DFT results

ωB97X-D3(BJ) gives the gas-phase protolysis MoO2Cl2 + (CH3)3CNH2 → MoO2((CH3)3CNH)Cl + HCl an entropy of reaction at 298 K and 1 bar of -25.0 J/(mol K) and a vibrational zero-point term in Δ_rH of -12.3 kJ mol⁻¹.

rev-vdW-DF2 gives the band of the antisymmetric Si-H stretch of SiH3 bonded to Si (one mode per cell) at the reacting site after the step SiH4(g) → SiH3* + H* (at the two atoms of one dimer (bare Si and bare Si)) on clean Si0.75Ge0.25(001)-2×1 (cell covering 2.4 square nanometres) (remark: the product may have lower forms) a ⟨d⟩ of the stretching bonds of 1.496 Å.

ωB97M-V/SMD//B3LYP-D4 with 12 explicit outer waters predicts that the dication [Ru(NH₃)₅(H₂O)]²⁺ in water (octahedral, S = 0) has an intrinsic atomic orbital charge summed over the explicit outer waters of 0.23 e.

ωB97M-V//ωB97X-D3(BJ) predicts that gaseous SnCl4(NMe3) (name: tetrachloro(trimethylamine)tin) (remark: not checked against measurements) has a first vertical ionization energy of 10.61 eV, an IP_ad (cation is a complex of weakly interacting fragments) of 8.20 eV, a vertical EA of 0.83 eV, an AEA of 2.10 eV and a VDE of the anion of 3.11 eV.

ωB97M-V//r²SCAN+rVV10 gives the reaction Sc* + F* + HI(g) → ScI* + HF(g) at a top Sc atom (originally bonded to 5 F) on ScF₃(100) at its fivefold site (simulation cell with a 1.62 nm² cross-section parallel to the surface) (remark: not checked against measurements) a reaction energy for uptake of the ligand of -0.05 eV.

RPA+rSE@PBEsol//r²SCAN+rVV10 predicts that aniline adsorbed on chlorinated monoclinic HfO2(-111), with 2.3 terminal Cl and 6.9 bridging Cl per nm² (molecular adsorption, coverage 0.76 nm⁻²) (remark: not checked against measurements) has an E_slab+ads − E_slab − E_ads,free of -0.72 eV.

RPBE//rev-vdW-DF2 gives Hf₇P₄ (C2/m) (remark: not checked against measurements) a Δ_fH at T = 298 K, harmonic, referenced to Hf(s) + black P of -1.044 eV atom⁻¹.

harmonic transition-state theory on r²SCAN+rVV10//rev-vdW-DF2 gives the reaction H2* + Cl* → HCl* + H* on Al-terminated θ-CuAl2(001) precovered with 9.6 Cl per nm² (1.46 nm² of surface per periodic cell) (remark: the same calculation in rev-vdW-DF2 missed its lab check on clean surfaces' barriers; the surface itself rearranges; an adsorbed state may be short-lived; the layer has a lower arrangement that the search missed; the barrier may be too high, as the path starts above the reactants' lowest state; may include a further rebuilding of the surface) a log₁₀(k_1/s⁻¹), forward step, per site with θ = 1 for each adsorbed reactant, T = 200 °C of -4.6, a log₁₀(k_1/s⁻¹), forward step, per site with θ = 1 for each adsorbed reactant, T = 300 °C of -2.2 and a log₁₀(k_1/s⁻¹), forward step, per site with θ = 1 for each adsorbed reactant, T = 400 °C of -0.5.